Ni5Ir2Al5Si3 (R3m) / r2SCAN / volume 12.6 Å³ per atom
hexagonal Ba₃Sr₃Bi₂N₂ (P6₃/mmc) / r²SCAN+rVV10 / volume 30.7 Å³ per atom
triclinic Al₇TiV₇BO₂₈ (P1) / HSE06 / volume 11.1 Å³ per atom
rhombohedral ordered MgSe₀.₅S₀.₅ (R-3m) / r²SCAN+rVV10 / volume 18.8 Å³ per atom